DFT results

PBEsol on r2SCAN+rVV10 geometries run on Pca2_1 Hf₀.₅Zr₀.₅O₂(001) ferroelectric capacitor with RuAl(110) top and bottom electrodes in short circuit, 8 cation planes thick, ordered alloy, CsCl-type RuAl strained to fit the film, abrupt single-domain model, polarization counted from cubic fluorite, polarized from bottom to top, with one O moved from the film's outermost layer into the electrode at the bottom interface, one per 79 Å², neutral cell (remark: not checked against measurements; an unfinished lab check has two electrodes in the wrong order) finished: energy cost of moving the O atom from the film into the electrode = 2.37 eV
a collision-limit estimate on PBE0-D3(BJ) run on gas-phase reaction Ti(NMe2)3(OH) → Ti(NMe2)3 + OH (remark: not checked against measurements) finished: log10 of an upper bound on the high-pressure rate constant in s⁻¹ at 200 °C = -34.5, log10 of an upper bound on the high-pressure rate constant in s⁻¹ at 300 °C = -25.5, log10 of an upper bound on the high-pressure rate constant in s⁻¹ at 400 °C = -19.2
r2SCAN+rVV10 run on α-cristobalite SiO2(101) with 4.9 single silanols per nm², band of the antisymmetric C-H stretch of CH3 bonded to O (4 modes per cell) at the reacting site after the step O-H* + SiPh(OMe)3 → O-SiPh(OMe)2* + MeOH, 1.6 nm² cell (remark: such values missed their lab check in r2SCAN+rVV10; the product may have lower forms) finished: ω_harm (lowest mode of the band) = 3097 cm⁻¹, harmonic wavenumber of the highest mode in the band = 3142 cm⁻¹, band position in the harmonic approximation with the electric vector perpendicular to the surface = 3100 cm⁻¹, ν̃_harm for in-plane polarised light = 3112 cm⁻¹
optB88-vdW//rev-vdW-DF2 run on atomic hydrogen adsorbed on the Mo(110) surface at a cyclopentadienyl precoverage of 1.7 nm⁻², in-plane cell area 1.75 nm² (remark: the same calculation in rev-vdW-DF2 missed its lab check on clean surfaces) finished: formation energy relative to H₂(g) = -0.65 eV
PBEsol run on LaCuAl₃ (I4mm), at the r2SCAN equilibrium geometry finished: Fermi velocity averaged over the Fermi surface = 7.22 ×10⁵ m/s
HSE06 run on diamond cubic Si (Fd-3m), vacancy of Si next to interstitial O, charge +1, spin 1/2, about C2v symmetry, nucleus: Si with 4 Si at 2.33 to 2.38 Å, 2.33 Å from the atom with the most spin, mean of 2 alike (remark: the isotropic part lacks core polarization) finished: ²⁹Si isotropic hyperfine coupling constant = 7.66 MHz, A_dip(²⁹Si) (A∥ = A_iso + 2A_dip) = 0.84 MHz
r2SCAN-D4/SMD//B3LYP-D4 run on the aqueous cleavage of the Si-N bond of Si(NH2)3-N(SiH3)2 (a cluster model of silicon nitride) by acid hydrolysis with H3O⁺, 3 further explicit waters, etchant at 1 mol/L, associative path (remark: this method missed its lab check; the change with temperature is unreliable; probably overstates the barrier, as another protonated group would leave first; ωB97M-V's Si-N barriers are far below those from measured etch rates) finished: log10 of the per-bond transition state theory rate in s⁻¹ at 80 °C in 1 M etchant = 2.2, log10 of the per-bond transition state theory rate in s⁻¹ at 160 °C in 1 M etchant = 3.9
B3LYP-D4/C-PCM run on Si nitride Si-N bond cleavage by HF + H₃O⁺ (Si(NH₂)F₂-N(SiH₃)₂ cluster, water as solvent), microsolvated by 3 additional H2O, c(preassociated etchant) = 1 mol/L, associative path (remark: this method missed its lab check; probably overstates the barrier, as another protonated group would leave first; ωB97M-V's Si-N barriers are far below those from measured etch rates) finished: ΔG(lower → upper point) at T = 25 °C using the barrier-determining pair from ωB97M-V = 31.8 kJ mol⁻¹